DFT results

crystal  case  theory  remark  G(products) − G(reactants) at 25 °C [kJ/mol]
aqueous reaction that forms 2 mol of V(O)(OH)$_3$ from 1 mol each of H$_2$O and V(O)(OH)$_2$(OV(O)(OH)$_2$)  undissociated molecules at 1 mol/L in pure water, no explicit solvent  DLPNO-CCSD(T)/CBS//B3LYP-D4 plus ωB97M-V/SMD solvation  checked against only a few measurements; a large T1 diagnostic  17.9
solution-phase reaction H$_3$PO$_4$ + Zr(OH)$_3$(NH$_2$) → NH$_3$ + Zr(OH)$_3$(OP(O)(OH)$_2$) with water as the solvent  undissociated molecules at 1 mol/L in pure water, no explicit solvent  r2SCAN-D4/SMD//B3LYP-D4  checked against only a few measurements  -84.9